Q: What does r2SCAN molecular dynamics give for the recoil ejection of H3O from the surface of (101) surface of α-cristobalite SiO<sub>2</sub> bearing 4.9 single silanols per nm², with 2.5 HCl per nm² added (kick along the outward normal to the group H3O as a whole, which has no covalent bonds to the surface and whose O lies 0.99 Å below the highest atom, 1.63 nm² cell at 0 K) (remark: not checked against measurements; may be off, as the trajectory didn't conserve energy well)?
A: The residual outward E<sub>trans</sub> of escaped OH<sub>2</sub>(ClH) (est., E<sub>recoil</sub> = 1.678 eV) is 0.03 eV.